Within hybrid DFT (HSE06), Fe at an interstitial site near the interface between (001)-oriented silicon and its SiO2 overlayer in model 2 (depth 1.5 Å in Si (interface 1), bonded to 4 O in charge state +2 and to 6 Si in charge state -2) (remark: one site in one model; one charge is only metastable; includes a wider rearrangement of the stack; the defect moves or rebonds away from this site) is found to have an E(0/-1) − EV, with EV of Si of 1.76 eV, a (0/-1) charge transition level below the CBM of Si of -0.63 eV, a defect level (0/-1) above EV of a-SiO2 of 5.52 eV and an E_CBM(a-SiO2) − ε(0/-1) of 1.95 eV.